DFT results

ZnSbAsO in P4/nmm, under 3 GPa by PBEsol => DOS within ~0.2 eV of E$_{F}$ 0.132 states/eV per atom
AuCu3Ge4 in P2/m, on the lattice of AuCu3Sn4 by PBEsol => DOS within ~0.2 eV of E$_{F}$ 0.394 states/eV per atom
HoAs in Fm-3m, -1.5% biaxial strain in the (110) plane by PBEsol (remark: not the ground state) => DOS within ~0.2 eV of E$_{F}$ 8.452 states/eV per atom, ⟨v$_{F}$⟩ 0.306 10⁵ m/s, electron spin polarization in an energy window around E$_{F}$ -97.13 %, maximum local spin moment 3.683 μ_B, elastic strain energy 4.300 meV/atom, average in-plane stress (tensile positive) -2.162 GPa
CuNiCl$_{4}$ in Cmmm by LAK => DOS within ~0.2 eV of E$_{F}$ 0.637 states/eV per atom, electron spin polarization in an energy window around E$_{F}$ 50.19 %, maximum local spin moment 1.483 μ_B